optB88-vdW//rev-vdW-DF2 run on adsorbed OH on Ir(111) with preadsorbed Cl at 7.8 atoms/nm², lateral cell area: 1.03 nm² (remark: the same calculation in rev-vdW-DF2 missed its lab check on clean surfaces; the layer rearranges into a higher form than its reference, and a lower one may exist; the search may have missed a lower arrangement of the layer) finished: energy of formation from H2O(g) and H2(g) = 0.42 eV, adsorption energy penalty vs. the clean surface (positive = weaker binding) = 0.24 eV
optB88-vdW//rev-vdW-DF2 run on Zr(C2H5)F3 adsorbate on D0₂₃-type ZrAl3(110), Al termination (remark: the same calculation in rev-vdW-DF2 missed its lab check) finished: formation energy (reference phases: Zr(s), CH4(g), HF(g), H2(g)) = -5.89 eV
rev-vdW-DF2 run on CF3C(O)CHC(CF)O* on Al/Cu-terminated θ-CuAl2(101) (remark: this method missed its lab check) finished: formation energy w.r.t. H2O(g) + CH4(g) + HF(g) + H2(g) = 7.18 eV
optB88-vdW//rev-vdW-DF2 run on Hf(cyclo[CCHCHCHCH])CpCl adsorbed on Hf/N-terminated HfN(100) (remark: the same calculation in rev-vdW-DF2 missed its lab check) finished: formation energy (reference phases: Hf(s), CH4(g), HCl(g), H2(g)) = 5.52 eV
r2SCAN+rVV10//rev-vdW-DF2 run on SiH/Si-terminated Mo3Si(110) with an C precoverage of 8.9 nm⁻², lateral cell area: 1.35 nm² (remark: the same calculation in rev-vdW-DF2 missed its lab check on clean surfaces; the surface itself rearranges; the layer rearranges into a higher form than its reference, and a lower one may exist; may include a further rebuilding of the surface) finished: energy of formation from SiH4(g) and H2(g) = 0.11 eV
rev-vdW-DF2 run on c-CCCCCHCH on Ti5Si3(0001) with mixed Si/Ti termination (remark: this method missed its lab check; the program warned about an electronic state) finished: energy of formation from CH4(g) and H2(g) = 6.97 eV
r2SCAN+rVV10//rev-vdW-DF2 run on cyclic CCCH2CHCCHCHCH adsorbed on the Rh(100) surface (remark: the same calculation in rev-vdW-DF2 missed its lab check) finished: energy of formation from CH4(g) and H2(g) = 8.24 eV
r²SCAN run on Ti on Si's site near the interface of SiO2 on the polar faces of 4H-SiC, 1.3 Å into the 4H-SiC from interface 2, the C face, (000-1), of 4H-SiC against SiO2, at a site bonded to 4 C, Fermi level at the VBM of 4H-SiC, against hcp Ti and Si (remark: one site in one model; not checked against measurements) finished: formation energy for a defect charge of +1 = 1.25 eV, formation energy for a defect charge of 0 = 1.14 eV, formation energy for a defect charge of -1 = 3.88 eV
r²SCAN run on Na_i point defect near the SiO2-on-Si3N4 interface, 4.8 Å into the amorphous Si3N4 from interface 2, bonded to 1 H + 3 N at charge +1, Fermi level at the VBM of amorphous Si3N4, against bcc Na (remark: one site in one model; not checked against measurements) finished: formation energy for a defect charge of +1 = -3.16 eV
optB88-vdW//rev-vdW-DF2 run on CH3CHOH adsorbed on Mo(110) precovered with 2.3 (EtCp) per nm², 1.75 nm² cell (remark: the same calculation in rev-vdW-DF2 missed its lab check on clean surfaces) finished: formation energy relative to CH4(g), H2O(g) and H2(g) = 1.19 eV
HSE run on In_Al defect near the interface between amorphous Al2O3 and the amorphous InGaZn4O7 beneath it, 1.7 Å into the amorphous Al2O3 from interface 2, at a site bonded to 5 O, Fermi level at the VBM of amorphous InGaZn4O7, against tetragonal In and fcc Al (remark: one site in one model; a hybrid's energy for a metal is a doubtful reference; not checked against measurements) finished: formation energy for a defect charge of 0 = 4.24 eV
r2SCAN+rVV10//rev-vdW-DF2 run on Ni(EtCp) adsorbed on Al-terminated Ni2Al3(10-11) (remark: the same calculation in rev-vdW-DF2 missed its lab check) finished: formation energy referenced to solid Ni and gas-phase CH4 and H2 = 5.25 eV